Simulation summary

rhombohedral Ni₃(PO₄)₂ (nickel orthophosphate) (R-3m), lithium interstitial defect | r²SCAN+U | lattice volume expansion due to a single lithium interstitial 4.5 Å^3 | change in total magnetization of the cell upon insertion of one Li atom 0.00 Bohr magnetons